Calculated properties

| compound | space group | case | functional | result |
|---|---|---|---|---|
| AsAuC | P2/m | - | r2SCAN+rVV10 | density 9.67 g/cm³; energy above competing phases 50 meV/atom; cohesive energy 4.82 eV/atom; states at Fermi level 0.18 per eV per atom |
| AlCu4P2 | P3m1 | - | r2SCAN+rVV10 | density 5.70 g/cm³; energy above competing phases 275 meV/atom; cohesive energy 3.89 eV/atom; states at Fermi level 0.23 per eV per atom |
| Ag2Nb2S5 | Cmcm | - | r2SCAN+rVV10 | density 5.18 g/cm³; energy above competing phases 146 meV/atom; cohesive energy 4.64 eV/atom; states at Fermi level 0.13 per eV per atom |
| Ga2Sn2O5 | Ccc2 | - | r2SCAN+rVV10 | density 5.04 g/cm³; energy above competing phases 119 meV/atom; cohesive energy 4.75 eV/atom |
| Hf2Te5 | R-3m | - | r2SCAN+rVV10 | density 7.40 g/cm³; energy above competing phases 213 meV/atom; cohesive energy 4.33 eV/atom; states at Fermi level 0.45 per eV per atom |
| As2Se7Si | P6_3mc | - | r2SCAN+rVV10 | density 4.60 g/cm³; energy above competing phases 266 meV/atom; cohesive energy 2.94 eV/atom; states at Fermi level 0.41 per eV per atom |
| InNb2Sn | P-6m2 | - | DFT-r2SCAN | density 7.37 g/cm³; energy above competing phases 193 meV/atom; cohesive energy 4.61 eV/atom; states at Fermi level 0.67 per eV per atom |
| GdO4Zn3 | P-1 | - | DFT-r2SCAN | density 6.57 g/cm³; energy above competing phases 65 meV/atom; cohesive energy 4.60 eV/atom |
| As2CdSn3 | P3m1 | - | r2SCAN+rVV10 | density 5.60 g/cm³; energy above competing phases 85 meV/atom; cohesive energy 3.01 eV/atom; states at Fermi level 0.18 per eV per atom |
| Sc2WTe5 | P1 | - | r2SCAN+rVV10 | density 6.67 g/cm³; energy above competing phases 246 meV/atom; cohesive energy 4.37 eV/atom; states at Fermi level 0.05 per eV per atom |
| Mo2GaB2 | Cmmm | no spin | DFT-r2SCAN | density 8.50 g/cm³; cohesive energy 5.61 eV/atom; states at Fermi level 0.444 per eV per atom |
| In5O4Sc | P4/nmm | - | DFT-r2SCAN | density 5.76 g/cm³; energy above competing phases 98 meV/atom; cohesive energy 4.38 eV/atom; states at Fermi level 0.14 per eV per atom |
| Ba3P4Sc2 | Pnna | - | DFT-r2SCAN | density 3.63 g/cm³; energy above competing phases 50 meV/atom; cohesive energy 4.48 eV/atom |
| Cr2NbN2 | P-3 | - | r2SCAN+rVV10 | density 6.60 g/cm³; energy above competing phases 311 meV/atom; cohesive energy 5.40 eV/atom; states at Fermi level 0.27 per eV per atom |
| Si3Sr3Y2 | Pbam | - | DFT-r2SCAN | density 3.56 g/cm³; cohesive energy 3.95 eV/atom; states at Fermi level 0.101 per eV per atom |
| FeCo2Al8 | Immm | - | DFT-r2SCAN | density 4.33 g/cm³; energy above competing phases 61 meV/atom; cohesive energy 4.18 eV/atom; states at Fermi level 0.19 per eV per atom |